DFT results

bare GaN(10-10), surface Ga atom (bonded to 4 N, and to Al of the adsorbate; 1.1 Å below the adsorbate-free surface's top heavy atom) beside reacted AlMe2Cl (split into CH3AlCl (on Ga and N) and CH3 (on Ga)), coverage 1.01 per nm² by HSE06 ΔSCF on r2SCAN+rVV10 geometries (remark: its lab check passed, but had no case like this; its calibration, in a metal, may not carry over; other products may be lower) → binding energy Eb of the gallium 2p3/2 level with respect to the vacuum level of the surface without adsorbates (calibrated to one measured line) 1121.76 eV
bare GaAs(110), surface Ga atom (bonded to 3 As, and to C of the adsorbate; 0.1 Å below the adsorbate-free surface's top heavy atom) beside the adsorbed product of the step AlMe3 → AlMe2* + Me*, coverage 0.74 per nm² by r2SCAN ΔSCF on r2SCAN+rVV10 geometries (remark: its lab check passed, but had no case like this; its calibration, in a metal, may not carry over; the product may have lower forms) → binding energy Eb of the gallium 2p3/2 level with respect to the vacuum level of the surface without adsorbates (calibrated to one measured line) 1121.48 eV